{"compound": "aqueous cleavage of the Si-Si bond of SiF3-SiH2CH3 (a cluster model of carbon-doped silicon) by water", "system": "microsolvated by 3 additional waters, in pure water, associative channel", "method": "ωB97M-V/SMD//B3LYP-D4", "remark": "this method missed its lab check; a structure keeps a stray imaginary mode", "relative free energy of the product complex (PC) at 25 °C, with the sum of the isolated reactants set to zero [kJ mol⁻¹]": -95.1}